First-principles data

We ran DFT-r2SCAN on an O atom (neighbours Ga at 1.83 Å (which has 5 O), Zn at 1.83 Å (4 O), Ga at 1.92 Å (3 O); 2.42 Å from the defect) at an O vacancy holding one H (charge -1; as H on metal; the missing O was bonded to 2 Ga and 1 Zn; nearest metals Ga at 1.5 Å, Ga at 1.5 Å, Zn at 2.1 Å, Zn at 3.5 Å and Zn at 3.6 Å) in amorphous 1:4:1 indium-gallium-zinc oxide (remark: not checked against measurements; a learned potential made the glass; metals trap two of the electrons, and in HSE06 such forms are almost never as stable as charge +1; without the cell's charged background, about 0.2 eV higher per unit of positive charge; with the core hole its sign may differ) and found that its initial-state O 1s core-level binding energy shift relative to the O average in the defect-free film is -0.55 eV and its change in the atom's initial-state O 1s binding energy on introducing the defect is -0.56 eV.